Calculated properties

We ran r2SCAN on Ir₆Al₂B (space group Fm3̄m) and found that its unscreened Drude ħω_p is 4.56 eV, its total solar absorptance of an opaque surface is 43 %, its visible light transmittance of a 10 nm film is 19 % and its average interband dielectric loss factor ε″ over the 800–2500 nm band is 30.
When La2CuAu3Ga4 (space group P-4m2) is calculated with r2SCAN, the unscreened Drude ħω_p is 4.84 eV, the minimum Drude plasma frequency over polarization directions is 3.86 eV, the lowest bulk plasmon energy is 13.04 eV, the plasmonic quality factor −ε1/ε2 at 633 nm is 0.29, the total solar absorptance of an opaque surface is 38 % and the visible light transmittance of a 10 nm film is 30 %.
When NiRhPtZn (space group I4̄m2) is calculated with r2SCAN, the unscreened Drude ħω_p is 5.73 eV, the minimum Drude plasma frequency over polarization directions is 5.66 eV, the plasmonic quality factor −ε1/ε2 at 633 nm is 0.30, the total solar absorptance of an opaque surface is 34 %, the visible light transmittance of a 10 nm film is 19 % and the spectral width of the indefinite-permittivity range is 0.00 eV.
We ran r2SCAN on V₉Mn₂ (space group C2/m) and found that its unscreened Drude ħω_p is 4.93 eV, its minimum Drude plasma frequency over polarization directions is 4.62 eV, its lowest bulk plasmon energy is 10.71 eV, its total solar absorptance of an opaque surface is 36 %, its visible light transmittance of a 10 nm film is 14 % and its spectral width of the indefinite-permittivity range is 0.00 eV.